DFT results

crystal	symmetry	system	method	result
O9Sr3V4	C2, #5	-	PBE+U	lattice parameter a 9.620 Å; b-axis length 5.571 Å; c 8.391 Å; β (conventional cell) 112.9 deg
AlMn2Nb	Fm-3m, #225	spin-restricted	DFT (PBE)	lattice parameter a 5.972 Å; density 7.164 g/cm^3; average nearest-neighbour interatomic distance 2.586 Å